DFT results

[transition-state theory on r²SCAN+rVV10] β-Si3N4(0001) with 6.0 NH2 and 6.0 NH per nm², etch step (*N)2(*NH)Si(CH3) + HF(g) + H2O(g) → (*N)2(*NH)SiF + CH4(g) + H2O(g) (HF replacing CH3, with H2O as the proton's relay), 1.50 nm² cell (remark: this method missed its lab check on barriers; a proton is already shared or passed in the adsorbed state): log10 of the rate constant of crossing the barrier in s⁻¹ (from the adsorbed state, 25 °C) = -19.8, log10 of the rate constant of crossing the barrier in s⁻¹ (from the adsorbed state, 250 °C) = -6.0, log10 of the rate constant of crossing the barrier in s⁻¹ (from the adsorbed state, 600 °C) = 1.4
[transition-state theory on HSE06-D3(BJ)//r²SCAN+rVV10] (101) surface of α-cristobalite SiO2 with 4.9 Q³ silanols per nm², reaction O-H* + O-SiH3* → (O)2SiH2* + H2 (later ligand exchange; following O-H* + SiH3(NiPr2) → O-SiH3* + HNiPr2; the grafted Si is bonded to one O of the surface), calculated in a cell of 1.63 square nanometers (remark: r2SCAN+rVV10 missed its lab check on barriers): log10 of the rate constant of crossing the barrier in s⁻¹ (100 °C) = -10.8, log10 of the rate constant of crossing the barrier in s⁻¹ (200 °C) = -6.2, log10 of the rate constant of crossing the barrier in s⁻¹ (300 °C) = -3.1, log10 of the rate constant of crossing the barrier in s⁻¹ (400 °C) = -1.0
[transition-state theory on r²SCAN+rVV10] bare Si(001)-2×1 capped with three atomic layers of Ge, reaction SiH4(g) → SiH3* + H* (dissociative adsorption) at the two atoms of one dimer (bare Ge and bare Ge), cell cross-section 2.36 nm² parallel to the surface (remark: this method missed its lab check on barriers): log10 of the rate constant of crossing the barrier in s⁻¹ (from the adsorbed state, 800 °C) = 9.1, log10 of the rate constant of crossing the barrier in s⁻¹ (from the adsorbed state, 1000 °C) = 9.5
[transition-state theory on HSE06-D3(BJ)//r²SCAN+rVV10] otherwise H-terminated InN(0001), reaction SiH2(g) + NH2* → NH(SiH3)* (insertion in a surface bond) at a surface In atom, θ_H = 0.75 ML, neighbouring In site occupied by H, cell area 1.30 nm² (remark: not checked against measurements; a higher saddle may lie on the way; the surface rearranged as it relaxed): log10 of the rate constant of crossing the barrier in s⁻¹ (from the adsorbed state, 400 °C) = -10.9, log10 of the rate constant of crossing the barrier in s⁻¹ (from the adsorbed state, 550 °C) = -6.4, log10 of the rate constant of crossing the barrier in s⁻¹ (from the adsorbed state, 700 °C) = -3.2
[transition-state theory on rev-vdW-DF2//r²SCAN+rVV10] unpassivated Si(111)-2×2 surface with silicon adatoms, reaction GeH3SiH3(g) → GeH2SiH3* + H* (dissociative adsorption; GeH2SiH3 goes to the Si adatom and H to the Si rest atom) at an adatom and the nearest rest atom (bare Si and bare Si), cell cross-section 1.54 nm² parallel to the surface (remark: r2SCAN+rVV10 missed its lab check on barriers): log10 of the rate constant of crossing the barrier in s⁻¹ (from the adsorbed state, 800 °C) = 11.2, log10 of the rate constant of crossing the barrier in s⁻¹ (from the adsorbed state, 1000 °C) = 11.4
[transition-state theory on r²SCAN+rVV10] otherwise H-passivated Ge(001)-2×1 surface, reaction CH2CH(CH3)2* → H* + CH2C(CH3)2(g) (β-hydride elimination; the group's β H atom goes to the Ge atom that bore the alkyl) at the two atoms of one dimer (Ge-CH2CH(CH3)2 and Ge-H), cell cross-section 2.56 nm² parallel to the surface (remark: not checked against measurements): log10 of the rate constant of crossing the barrier in s⁻¹ (300 °C) = -10.7, log10 of the rate constant of crossing the barrier in s⁻¹ (400 °C) = -7.0, log10 of the rate constant of crossing the barrier in s⁻¹ (500 °C) = -4.3
[transition-state theory on r²SCAN+rVV10] uncovered amorphous Al2O3 surface, ligand transfer O* + MoF6 → O-MoF5* + F*, which hands F to a top Al atom (originally bonded to 3 O), simulation cell with a 1.11 nm² cross-section parallel to the surface (remark: not checked against measurements; a higher saddle may lie on the way; a ligand has nearly transferred in the adsorbed state; one patch of a glass that a learned potential made): log10 of the rate constant of crossing the barrier in s⁻¹ (from the adsorbed state, 150 °C) = 11.5, log10 of the rate constant of crossing the barrier in s⁻¹ (from the adsorbed state, 250 °C) = 11.9, log10 of the rate constant of crossing the barrier in s⁻¹ (from the adsorbed state, 350 °C) = 12.1
[transition-state theory on rev-vdW-DF2//r²SCAN+rVV10] zinc-blende ZnS (110) carrying a H2S per top Zn, a third of them as dissociated SH and H, etch step *Zn + *SH + HCl(g) + H2O(g) → *Zn-Cl + H2O(g) + H2S(g) (HCl turning SH into H2S, with H2O as the proton's relay), simulation cell with a 1.22 nm² cross-section parallel to the surface (remark: not checked against measurements; the reference surface relaxed to a lower form): log10 of the rate constant of crossing the barrier in s⁻¹ (from the adsorbed state, 25 °C) = 3.6, log10 of the rate constant of crossing the barrier in s⁻¹ (from the adsorbed state, 250 °C) = 8.1, log10 of the rate constant of crossing the barrier in s⁻¹ (from the adsorbed state, 600 °C) = 10.5
[transition-state theory on r²SCAN+rVV10] otherwise H-covered 3C-SiC(001)-2×1, reaction NH3(g) → NH2* + H* (dissociative adsorption) at the two atoms of one dimer (bare Si and bare Si), cell cross-section 1.52 nm² parallel to the surface (remark: this method missed its lab check on barriers): log10 of the rate constant of crossing the barrier in s⁻¹ (from the adsorbed state, 1100 °C) = 10.3, log10 of the rate constant of crossing the barrier in s⁻¹ (from the adsorbed state, 1350 °C) = 10.7, log10 of the rate constant of crossing the barrier in s⁻¹ (from the adsorbed state, 1600 °C) = 11.0
[transition-state theory on RPBE//r²SCAN+rVV10] bare anatase TiO2(101), reaction ZrCl4 → ZrCl3* + Cl* (dissociative adsorption), 1.16 nm² cell (remark: r2SCAN+rVV10 missed its lab check on barriers; a higher saddle may lie on the way): log10 of the rate constant of crossing the barrier in s⁻¹ (from the adsorbed state, 100 °C) = 9.2, log10 of the rate constant of crossing the barrier in s⁻¹ (from the adsorbed state, 200 °C) = 10.2, log10 of the rate constant of crossing the barrier in s⁻¹ (from the adsorbed state, 300 °C) = 10.8
[transition-state theory on RPBE//r²SCAN+rVV10] bare Co(0001), reaction F* + SiF3* → SiF4 (ligand's removal by a reducing agent's fragment; following SiF4 → SiF3* + F*; the grafted Si is bonded to one Co of the surface), 0.84 nm² cell (remark: not checked against measurements): log10 of the rate constant of crossing the barrier in s⁻¹ (100 °C) = 5.0, log10 of the rate constant of crossing the barrier in s⁻¹ (200 °C) = 6.6, log10 of the rate constant of crossing the barrier in s⁻¹ (300 °C) = 7.6, log10 of the rate constant of crossing the barrier in s⁻¹ (400 °C) = 8.4
[transition-state theory on ωB97M-V//r²SCAN+rVV10] hydroxylated monoclinic ZrO2(-111) surface with a bridging OH density of 4.5 nm⁻², reaction O-Zr(C5H5)(NMe2)2* → O-ZrH(C5H5)(NMe2)* + MeN=CH2 (β-hydride elimination; following O-H* + ZrCp(NMe2)3 → O-Zr(C5H5)(NMe2)2* + HNMe2; the grafted Zr is bonded to two O of the surface), cell cross-section 1.33 nm² parallel to the surface (remark: not checked against measurements; a lower path may exist; the saddle may be that of another motion): log10 of the rate constant of crossing the barrier in s⁻¹ (100 °C) = -15.6, log10 of the rate constant of crossing the barrier in s⁻¹ (200 °C) = -9.4, log10 of the rate constant of crossing the barrier in s⁻¹ (300 °C) = -5.4, log10 of the rate constant of crossing the barrier in s⁻¹ (400 °C) = -2.5